Simulation summary

optPBE-vdW predicts that FeCuO (space group P4/nmm) (remark: not the ground state) has a near-Fermi-level density of states (DOS, window half-width ≈ 0.2 eV) of 0.667 states/eV per atom, a spin polarisation of the electronic states near the Fermi level of -32.82 % and a maximum local spin moment of 2.840 μB. PBEsol predicts that ordered Hf0.2Ti0.8C(1 1 0) surface (space group #12) (film thickness 8.8 Å) has a near-Fermi-level density of states (DOS, window half-width ≈ 0.2 eV) of 0.241 states/eV per atom. HSE06 predicts that SrCa2Ga2(1 0 0) surface (space group #127) (film thickness 12.3 Å) (remark: doubtful) has a near-Fermi-level density of states (DOS, window half-width ≈ 0.2 eV) of 0.631 states/eV per atom. SG4 predicts that the (101) surface of Zr4IrPt (space group P4/mcc) (6.3 Å film) has a near-Fermi-level density of states (DOS, window half-width ≈ 0.2 eV) of 1.170 states/eV per atom. r²SCAN+rVV10 gives the (10-10) surface of Zr3O (space group R-3c) (6.5 Å film) a near-Fermi-level density of states (DOS, window half-width ≈ 0.2 eV) of 0.660 states/eV per atom. N12 predicts that Sc5Pd4Al(1 1 0) surface (space group #123) (film thickness 9.3 Å) has a near-Fermi-level density of states (DOS, window half-width ≈ 0.2 eV) of 0.695 states/eV per atom. HSE12s predicts that a (110) slab of Zr2NbAg (thickness ≈ 7 Å, Cd substituted for the outermost Ag) has a near-Fermi-level density of states (DOS, window half-width ≈ 0.2 eV) of 0.994 states/eV per atom. HSE06 predicts that Nb2CuCS2 (space group #156) has a near-Fermi-level density of states (DOS, window half-width ≈ 0.2 eV) of 0.199 states/eV per atom.